Computed values

formula & symmetry & theory & net moment [μB/atom] \\
\hline
Ti2SiO6 & Fdd2 & r2SCAN & 0.00 \\
Li₄Mg₃CdAs₄ & No. 215 & r2SCAN & 0.00 \\
caesium selenide & No. 129 & r2SCAN+rVV10 & 0.00 \\
KCo3Te3 & C2/m & r2SCAN+rVV10 & 0.00 \\
γ-platinum dibismuthide & - & r2SCAN & 0.00 \\
ThAu₂ & No. 191 & r2SCAN+rVV10 & 0.00 \\
Ag2RuO2(AsO4) & P-1 & r2SCAN & 0.00 \\
KSc₂F₇ & No. 65 & PBE0 & 0.00 \\
YAlI & No. 164 & r2SCAN+rVV10 & 0.00 \\
CaGe₂F₆ & No. 58 & PBE & 0.00 \\
(H₃O)LiSO₄ & No. 146 & r2SCAN+rVV10 & 0.00 \\
MgScAlO₄ & No. 160 & HSE06 & 0.00 \\
lithamide & No. 70 & HSE06 & 0.00 \\
CaNi4Si2 & I4/mcm & r2SCAN & 0.00 \\
CsLiSn2 & Fd-3m & r2SCAN & 0.00 \\
ordered Sn₀.₅Ge₀.₅S & No. 160 & optB86b-vdW & 0.00 \\